Calculated properties

Formula & Symmetry & Case & Functional & Remark & Principal ²⁹Si hyperfine value (smallest in size) [MHz] & Principal ²⁹Si hyperfine value (middle in size) [MHz] & Principal ²⁹Si hyperfine value (largest in size) [MHz] \\
\hline
α-quartz SiO2 & P3221 & C on Si's site next to Ge on Si's site, charge -1, spin 1/2, about C1 symmetry, nucleus: Si with 4 O at 1.58 to 1.63 Å, 3.25 Å from the atom with the most spin & DFT-HSE06 & this charge is never the stable one; the isotropic part lacks core polarization & -27.4 & -27.5 & -31.8 \\
diamond cubic Si & Fd-3m & Cd on Si's site, charge 0, spin 1, about C3v symmetry, nucleus: Si with 3 Si at 2.33 Å and 1 Cd at 2.47 Å, 4.18 Å from the atom with the most spin & DFT-HSE06 & the ground state is unsure; rough, as it's sensitive to the k-mesh; the isotropic part lacks core polarization & 10.3 & 10.3 & 12.8 \\
β-silicon nitride & P6$_{3}$/m & As$_{\mathrm{Si}}$ center, charge 0, spin 1/2, about Cs symmetry, nucleus: Si with 4 N at 1.72 to 1.74 Å, 5.87 Å from the atom with the most spin, mean of 2 alike & DFT-HSE06 & this charge is never the stable one; the isotropic part lacks core polarization & -9.72 & -9.75 & -11.7 \\
4H-SiC & P63mc & Ti on Si's site next to a vacancy of C, 4H polytype, charge -1, spin 1/2, on the hexagonal site of C and the quasi-cubic site of Si, about Cs symmetry, nucleus: Si with 3 C at 1.90 to 1.91 Å and 1 Ti at 2.63 Å, 2.63 Å from the atom with the most spin & DFT-HSE06 & the isotropic part lacks core polarization & 32.8 & 33.2 & 38.4 \\